DFT results

(2×1)-reconstructed Si(100) surface with one Si–OH and one Si–H per dimer, all Si–OH on the same side of the row, N atom (in a molecule with no bond to the surface; bonded to N and C; accepting an H bond from O) of intact adsorbed benzotriazole, adsorbed at a surface density of 0.85 × 10¹⁴ per cm² by r2SCAN+rVV10 (remark: the surface is metastable, as it has a lower form) -> bonded N–N distance 1.30 Å, nitrogen–carbon bond length 1.37 Å, H···acceptor distance of the hydrogen bond accepted from O 1.82 Å, height above the topmost non-hydrogen atom of the adsorbate-free surface 1.9 Å
bare AlN(10-10) surface, N atom (bonded to N and O) of intact adsorbed N2O, adsorbed at a surface density of 1.08 × 10¹⁴ per cm² by r2SCAN+rVV10 -> bonded N–N distance 1.25 Å, nitrogen–oxygen bond length 1.36 Å, height above the topmost non-hydrogen atom of the adsorbate-free surface 2.2 Å
hexagonal boron nitride, N on the B site neighboring a Mg substitutional on B (NB–MgB), in the +2 charge state, C1 point group, lattice fixed at experiment by DFT-PBEsol -> d<sub>min</sub>(N–N) at the defect 1.279 Å
clean (-111) face of ZrO<sub>2</sub> in the monoclinic phase, N atom (bonded to N) of intact adsorbed N2O, adsorbed at a surface density of 0.75 × 10¹⁴ per cm² by r2SCAN+rVV10 -> bonded N–N distance 1.12 Å, height above the topmost non-hydrogen atom of the adsorbate-free surface 2.5 Å
hafnium zirconate [Pc], N substitutional on O neighboring a N substitutional on O (NO–NO), polar o-phase, Hf and Zr on alternate (001) planes, charge state +3, O_3c and O_4c sites, point group C1 by PBEsol at r2SCAN's lattice -> bond length r(N–N) in the defect center 1.179 Å